First-principles data

| compound | space group | system | theory | result |
|---|---|---|---|---|
| TiPtSi | Pnma, No. 62 | - | LAK | calculated band-gap energy 0.00 eV |
| Ta2Nb3C2N3 | Amm2 | +2% biaxial strain in the (001) plane | PET-MAD-S 1.6 (machine-learned potential) | mean atomic volume 11.5 Å³/atom |
| LaBiSc2O6 | P-3m1, No. 164 | - | LDA | calculated band-gap energy 1.36 eV |
| Ba4Cu2O3S3 | Cm, No. 8 | - | MACE-MPA-0 (machine-learned potential) | lowest optical phonon frequency at Γ (imaginary shown as negative) 29.22 1/cm |